Simulation summary

| formula | space group | method | remark | result |
|---|---|---|---|---|
| Co3MnO4 | I-42m | r2SCAN+U | - | volume 12.2 Å³ per atom |
| double perovskite Ca2MnReO6 | P21/c | r2SCAN+U | - | formation energy -2.59 eV per atom |
| BiMnSe2I | C2/m | r2SCAN+rVV10 | - | density 6.66 g/cm³; energy above competing phases 4 meV/atom; cohesive energy 3.24 eV/atom |
| Cs2NiCdH6 | Fm-3m | r2SCAN+rVV10 | - | net magnetic moment 0.00 μB per atom |
| K4Nb(CN)8 | I-4 | DFT-r2SCAN | - | density 1.91 g/cm³; energy above competing phases 208 meV/atom; cohesive energy 5.41 eV/atom |
| CsAuS | Cmcm | DFT-r2SCAN | - | formation energy -0.91 eV per atom |
| SrOsSiO5 | C2/c | DFT-r2SCAN | - | calculated least direct gap 0.73 eV |
| TlAgHgTe2 | Pnma | G0W0@r2SCAN (with r2SCAN's spin-orbit coupling added) | - | calculated least direct gap by G0W0 with spin-orbit coupling 0.76 eV; calculated excess of the least direct gap over the band gap by G0W0 with spin-orbit coupling 0.05 eV |
| Y3CBr3 | R-3 | r2SCAN+rVV10 | - | formation energy -1.52 eV per atom |
| KCoSi2O6 | C2/c | DFT-r2SCAN | - | volume 11.4 Å³ per atom |
| ZnAl2S4 | Fd-3m | DFT-HSE06 | - | calculated least direct gap 3.46 eV |
| Rb2Cu3ScF12 | P1 | DFT-r2SCAN | the magnetic order is undecided | largest atomic moment 1.07 μB; magnetisation 0.05 T; size of the spin polarisation at Fermi level 47 %; lead of parallel spins over the best other order -9 meV per magnetic atom |
| Mn2Se3 | R-3c | DFT-r2SCAN | - | density 5.45 g/cm³; energy above competing phases 40 meV/atom; cohesive energy 3.55 eV/atom; states at Fermi level 0.35 per eV per atom |
| Sr4MnO5 | Cmcm | DFT-r2SCAN | - | formation energy -2.73 eV per atom |
| NaRuO3 | Pnna | DFT-r2SCAN | - | net magnetic moment 0.00 μB per atom |
| Li2RhCdIn | R-3m | DFT-r2SCAN | - | formation energy -0.34 eV per atom |